DFT results

Formula  System  Method  Remark  Highest temperature of the ALD window (scanned from 50 to 400 °C) [°C]
thermal ALD Ru on Ru(0001), pulse sequence Ru(CO)5 → O2 → NH3  doses: 10 Pa for 2 s then 100 Pa for 10 s then 100 Pa for 10 s, with 5 s purges  a mean-field microkinetic model on r2SCAN+rVV10//rev-vdW-DF2 (worse than guessing on published processes)  this model missed its lab check; the model has no sink for the precursor's carbon, so any that stays limits growth; no sign that the precursor is stable  75
three-step thermal ALD of Rh on the Rh(111) surface (Rh(acac)(CO)2 → O2 → CH3OH)  doses: 10 Pa for 2 s then 100 Pa for 10 s then 100 Pa for 10 s, with 5 s purges, acac: acetylacetonate  a mean-field microkinetic model on RPBE//rev-vdW-DF2 (worse than guessing on published processes)  this model missed its lab check; depends on steps whose barriers are unknown; the model has no sink for the precursor's carbon, so any that stays limits growth; no sign that the precursor is stable; near this end, the outcome rests on a by-product's vapour pressure, which is very unsure  400
thermal ALD of Ni2Si on Ni-terminated δ-Ni2Si(100) (axes b < a < c) from Ni(tmeda)Cl2, then SiCl4, then H2  doses: 10 Pa for 2 s then 100 Pa for 10 s then 100 Pa for 10 s, with 5 s purges, tmeda: tetramethylethylenediamine  a mean-field microkinetic model on r2SCAN+rVV10//rev-vdW-DF2 (worse than guessing on published processes)  this model missed its lab check; growth from the precursor alone may be false; the model has no sink for the precursor's carbon, so any that stays limits growth; no sign that the precursor is stable; the precursor may be bound too weakly, as this method favours another spin; a dose's limit may be the assumed depth at some temperatures  250
thermal ALD of Ir on Ir(111) from Ir(MeCp)(cod), then H2O  doses: 10 Pa for 2 s then 100 Pa for 10 s, with 5 s purges, cod: 1,5-cyclooctadiene  a mean-field microkinetic model on rev-vdW-DF2 (worse than guessing on published processes)  this model missed its lab check; the model has no sink for the precursor's carbon, so any that stays limits growth; no sign that the precursor is stable; rests on which adsorbates are assumed to crowd each other; the precursor may go on decomposing, so the real window may end far lower; the film may be impure; near this end, may be a numerical spike; near this end, a gap in growth may be false, as a full layer can jam in the model; near this end, the cycles swing, perhaps falsely, and their mean is taken  375
thermal ALD of Mo on Mo(110) from Mo(PhEt)2, then HCOOH  doses: 10 Pa for 2 s then 100 Pa for 10 s, with 5 s purges, PhEt: ethylbenzene  a mean-field microkinetic model on rev-vdW-DF2 (worse than guessing on published processes)  this model missed its lab check; the model has no sink for the precursor's carbon, so any that stays limits growth; no sign that the precursor is stable; saturation is unsure, as dense layers rebuild the surface; rests on which adsorbates are assumed to crowd each other; the precursor may go on decomposing, so the real window may end far lower; the film may be impure  400
thermal ALD of CoSi2 on its own Si-terminated (111) face with [CoCl2(tmeda)] in the first half-cycle and SiH3CH3 in the second  doses: 10 Pa for 2 s then 100 Pa for 10 s, with 5 s purges, tmeda: tetramethylethylenediamine  a mean-field microkinetic model on optB88-vdW//rev-vdW-DF2 (worse than guessing on published processes)  this model missed its lab check; growth from the precursor alone may be false; the precursor already loosens a ligand as it lands; the model has no sink for the precursor's carbon, so any that stays limits growth; no sign that the precursor is stable; some by-products' volatility is assumed; saturation is unsure, as dense layers rebuild the surface; a dose's limit may be the assumed depth at some temperatures  400
thermal ALD of IrAl on Al/Ir-terminated IrAl(110) from Ir(C2H4)2Cp, then AlCl3, then H2  doses: 10 Pa for 2 s then 100 Pa for 10 s then 100 Pa for 10 s, with 5 s purges  a mean-field microkinetic model on r2SCAN+rVV10//rev-vdW-DF2 (worse than guessing on published processes)  this model missed its lab check; the model has no sink for the precursor's carbon, so any that stays limits growth; no sign that the precursor is stable  400
thermal ALD of NiSi on Ni/Si-terminated NiSi(111) from Ni(tmeda)Cl2, then SiH3N(CH3)2  doses: 10 Pa for 2 s then 100 Pa for 10 s, with 5 s purges, tmeda: tetramethylethylenediamine  a mean-field microkinetic model on rev-vdW-DF2 (worse than guessing on published processes)  this model missed its lab check; growth from the precursor alone may be false; the model has no sink for the precursor's carbon, so any that stays limits growth; no sign that the precursor is stable; some by-products' volatility is assumed; rests on which adsorbates are assumed to crowd each other; the film may be impure  125
thermal ALD of WSi2 on Si-terminated tetragonal WSi2(112) from WCl5, then SiH3N(CH3)2  doses: 10 Pa for 2 s then 100 Pa for 10 s, with 5 s purges  a mean-field microkinetic model on rev-vdW-DF2 (worse than guessing on published processes)  this model missed its lab check; some by-products' volatility is assumed; saturation is unsure, as dense layers rebuild the surface; rests on which adsorbates are assumed to crowd each other; the precursor may go on decomposing, so the real window may end far lower; the film may be impure; by-products leave only because the model's crowding weakens their binding; a dose's limit may be the assumed depth at some temperatures  350
Co(CH2CHCH2)(CO)3/SiHCl3/H2 thermal ALD of CoSi (dosed in that order) on Co/Si-terminated CoSi(100)  doses: 10 Pa for 2 s then 100 Pa for 10 s then 100 Pa for 10 s, with 5 s purges  a mean-field microkinetic model on RPBE//rev-vdW-DF2 (worse than guessing on published processes)  this model missed its lab check; growth from the precursor alone may be false; the model has no sink for the precursor's carbon, so any that stays limits growth; no sign that the precursor is stable; some by-products' volatility is assumed  225
thermal ALD of IrSi on Si-terminated IrSi(011) (axes b < a < c) from IrCl(CO)3, then SiH3Cl  doses: 10 Pa for 2 s then 100 Pa for 10 s, with 5 s purges  a mean-field microkinetic model on rev-vdW-DF2 (worse than guessing on published processes)  this model missed its lab check; growth from the precursor alone may be false; the model has no sink for the precursor's carbon, so any that stays limits growth; no sign that the precursor is stable; some by-products' volatility is assumed; rests on which adsorbates are assumed to crowd each other; the precursor may go on decomposing, so the real window may end far lower; the film may be impure; by-products leave only because the model's crowding weakens their binding; a dose's limit may be the assumed depth at some temperatures  200
thermal ALD of NiSi2 on Si-terminated NiSi2(111) from Ni(CO)4, then Si2H6  doses: 10 Pa for 2 s then 100 Pa for 10 s, with 5 s purges  a mean-field microkinetic model on rev-vdW-DF2 (worse than guessing on published processes)  this model missed its lab check; growth from the precursor alone may be false; the model has no sink for the precursor's carbon, so any that stays limits growth; no sign that the precursor is stable; rests on which adsorbates are assumed to crowd each other  250